formula	space group	functional	lattice mismatch strain on Ge(001) (best symmetry-preserving match) [%]	minimum matching area on Ge(001) within 2% lattice mismatch [Å²]	ε$_{misfit}$ for the best simple lattice match to Ge(001) without symmetry breaking [%]	epitaxial strain on Ge(001) (best simple match) [%]
Be2HfF8	I41/acd	r2SCAN	1.6	64	1.6	1.6